Calculated properties

AgSbS<sub>2</sub> in Pma2 | rev-vdW-DF2 | ΔH<sub>f</sub>: -0.25 eV/atom; vs expt.: AgSbS2 (phase not stated): formation enthalpy -103 kJ/mol, or -0.267 eV/atom (298 K, EMF)
HfMo<sub>2</sub>O<sub>8</sub> in P-3m1 | r2SCAN+D3(BJ) | conduction-band effective mass: 0.91 m0
Co<sub>3</sub>RuNi<sub>4</sub>Si<sub>4</sub> in P-1 | DFT (PBEsol) | volume: 10.8 Å^3/atom
CaTiSiGeO<sub>7</sub> in P1 | rigid-ion Morse (force field) (remark: without LO-TO splitting) | highest Γ-point phonon frequency: 930 cm⁻¹